Simulation summary

pre-reaction complex of the gas-phase ligand exchange Rh(CH₂CHCH₂)(CO)₂ + In(CH₃)₃ → Rh(CH₃)(CO)₂ + In(CH₂CHCH₂)(CH₃)₂, singlet
functional: r2SCAN-D4//ωB97X-D3(BJ)
remark: not checked against measurements
enthalpy at 298 K relative to the separated reactants: -51.4 kJ/mol

reactant complex of the gas-phase ligand exchange PtH(CH3)2Cp + AlH3 → PtH2(CH3)Cp + AlH2(CH3), singlet
functional: PW6B95-D3(BJ)//ωB97X-D3(BJ)
remark: not checked against measurements
enthalpy at 298 K relative to the separated reactants: -58.3 kJ/mol

intermediate of the gas-phase protolysis SiH(N(CH3)2)3 + HBr → SiHBr(N(CH3)2)2 + HN(CH3)2, singlet, whose only reacting bonds are the old Si-N and the new H-N
functional: r2SCAN-D4//ωB97X-D3(BJ)
remark: not checked against measurements
enthalpy at 298 K relative to the separated reactants: -64.3 kJ/mol

product complex for the gas-phase protonolysis reaction Rh(CH₂CHCH₂)₃ + CH₃SH → Rh(CH₂CHCH₂)₂(CH₃S) + CH₃CHCH₂, singlet
functional: PBE0-D3(BJ)//ωB97X-D3(BJ)
remark: not checked against measurements
enthalpy at 298 K relative to the separated reactants: -65.4 kJ/mol

reactant-side complex (gas-phase protolysis, ScCl₃ + HBr → ScBrCl₂ + HCl), singlet
functional: PW6B95-D3(BJ)//ωB97X-D3(BJ)
remark: not checked against measurements
enthalpy at 298 K relative to the separated reactants: -54.5 kJ/mol

reactant complex of the gas-phase abstraction Ru(cod)(CO)3 + NH2 → Ru(cyclo[CH2CH2CHCHCH2CHCHCH])(CO)3 + NH3, doublet; cod: 1,5-cyclooctadiene
functional: ωB97M-V//ωB97X-D3(BJ)
remark: not checked against measurements
enthalpy at 298 K relative to the separated reactants: -11.1 kJ/mol

gas-phase product complex Mo(N(CH₃)₂)3(NH₂NH)·HN(CH₃)₂ from the protonolysis Mo(N(CH₃)₂)4 + N₂H₄, singlet
functional: PW6B95-D3(BJ)//ωB97X-D3(BJ)
remark: not checked against measurements
enthalpy at 298 K relative to the separated reactants: -41.7 kJ/mol

product complex of the gas-phase silylation Co(Me-amd)2 + Si2H6 → Co(Me-amd)(SiH3) + SiH3N(C(CH3)(NCH3))(CH3), quartet; Me-amd: N,N'-dimethylacetamidinate
functional: r2SCAN-D4//ωB97X-D3(BJ)
remark: not checked against measurements
enthalpy at 298 K relative to the separated reactants: -34.4 kJ/mol

product complex of the gas-phase protolysis Ni(CH2CHCH2)Cp + H2O2 → Ni(OOH)Cp + CH3CHCH2, singlet
functional: PW6B95-D3(BJ)//ωB97X-D3(BJ)
remark: not checked against measurements
enthalpy at 298 K relative to the separated reactants: -23.6 kJ/mol

product complex for the gas-phase ligand-exchange reaction GeH₄ + Al(CH₃)₂Cl → GeH₃Cl + AlH(CH₃)₂, singlet
functional: r2SCAN-D4//ωB97X-D3(BJ)
remark: not checked against measurements
enthalpy at 298 K relative to the separated reactants: 72.6 kJ/mol

product complex for the gas-phase ligand-exchange reaction IrH₂F₄ + AlH₃ → IrH₃F₃ + AlH₂F, doublet
functional: PW6B95-D3(BJ)//ωB97X-D3(BJ)
remark: not checked against measurements; a species has a lower, rearranged form; strong spin-orbit coupling is left out
enthalpy at 298 K relative to the separated reactants: -514.2 kJ/mol

an intermediate of the gas-phase ligand exchange IrCl(CO)3 + Si2H6 → IrH(CO)3 + SiH3SiH2Cl, singlet, whose only reacting bonds are the old Ir-Cl and the new Ir-H
functional: PBE0-D3(BJ)//ωB97X-D3(BJ)
remark: not checked against measurements
enthalpy at 298 K relative to the separated reactants: -61.7 kJ/mol